Calculated properties

## La2FePdO6 in R-3, neutral Fe-on-La antisite, 30-atom cell
HSE12s results
remark: not the ground state
total spin moment per cell: 17 μ_B
maximum local spin moment: 4.294 μ_B

## Ta₂O₅ in No. 59, silicon-for-oxygen substitution (SiO) (site 1 of 3), 10% Si doping
r2SCAN results
remark: doubtful: the moment doesn't fit the electron count, so bands are partly filled on this k-mesh
total spin moment per cell: 0.857 μ_B
maximum local spin moment: 0.325 μ_B

## beta-V₂Cu₃O₈, chlorine-for-oxygen substitution (Cl_O) (site 2 of 4), 1 of 16 replaced
r2SCAN results
remark: not the ground state
total spin moment per cell: 5 μ_B
maximum local spin moment: 0.647 μ_B

## TiHf₂Se₆, vanadium-for-titanium substitution in a sheet, 1 of 4 replaced
r2SCAN+D3(BJ) results
remark: doubtful: the moment doesn't fit the electron count, so bands are partly filled on this k-mesh
total spin moment per cell: 1.339 μ_B
maximum local spin moment: 1.524 μ_B